Computed values

Calculations on MnPb₄O₅ in Cmcm with r2SCAN+U yield a magnetic moment of 0.0 Bohr magnetons per atom.
With DFT-PBE, we obtain for BeCoTi₂ in Fm3̄m a calculated density of 5.18 g/cm³, an energy relative to the most stable decomposition products of 71 meV/atom, a cohesive energy of 5.04 eV atom⁻¹ and a DOS at EF of 1.28 per eV per atom.